Calculated properties

optB86b-vdW on r²SCAN geometries gives Nb impurity in RuAl (Pm3̄m, No. 221) (chemical potentials bounded by the elemental phases or spontaneous vacancy formation, competing compounds not considered) (remark: the same calculation in r2SCAN missed its lab check; this route is in doubt) an equilibrium activation energy of diffusion by Ru vacancies, from its most stable site (Ru-rich) of 5.90 eV, an equilibrium activation energy of diffusion by Al vacancies, from its most stable site (Ru-rich) of 6.04 eV, an equilibrium activation energy of diffusion by Ru vacancies, from its most stable site (Al-rich) of 2.58 eV and an equilibrium activation energy of diffusion by Al vacancies, from its most stable site (Al-rich) of 7.75 eV. PBEsol on r²SCAN geometries predicts that Os impurity in Ru₂Al₃ (I4/mmm, No. 139) (chemical potentials bounded by the elemental phases or spontaneous vacancy formation, competing compounds not considered) (remark: the same calculation in r2SCAN missed its lab check; this route is in doubt) has an equilibrium activation energy of diffusion by Ru vacancies, from its most stable site (Ru-rich) of 5.48 eV, an equilibrium activation energy of diffusion by Al vacancies, from its most stable site (Ru-rich) of 3.33 eV, an equilibrium activation energy of diffusion by Ru vacancies, from its most stable site (Al-rich) of 3.80 eV and an equilibrium activation energy of diffusion by Al vacancies, from its most stable site (Al-rich) of 7.24 eV. PBEsol on r²SCAN geometries gives Cr impurity in RuSi (Pm3̄m, No. 221) (chemical potentials bounded by the elemental phases or spontaneous vacancy formation, competing compounds not considered) (remark: the same calculation in r2SCAN missed its lab check; may not be converged with the cell's size; this route is in doubt) an equilibrium activation energy of diffusion by Ru vacancies, from its most stable site (Ru-rich) of 5.29 eV and an equilibrium activation energy of diffusion by Ru vacancies, from its most stable site (Si-rich) of 4.37 eV.